Simulation summary

Within GGA-PBEsol, the Sn_In defect (site 1 of 4) in CaY2In9 in P4/mmm (1/18 substitution) is found to have a substitution energy of -0.1 eV.